Computed values

Crystal & Case & Method & Remark & IAO-derived net atomic charge q(Sb) in the ground state [e] \\
\hline
HfO$_2$/SiO$_2$ on Si$_{0.75}$Ge$_{0.25}$(001) pseudomorphically strained to Si & added Sb atom (bonded to 2 Ge at 2.59 to 2.60 Å and 1 Si at 2.63 Å; 0.2 Å into the Si0.75Ge0.25 from the Si0.75Ge0.25/SiO2 interface at the channel's lower face) at a Si dangling bond (backed by two Ge and one Si) with Sb in place of the Si (charge 0; 0.2 Å into the Si0.75Ge0.25 from the Si0.75Ge0.25/SiO2 interface at the channel's lower face) in a stack & HSE06 & one small model of the interface; the alloy is an ordered stand-in & 0.07 \\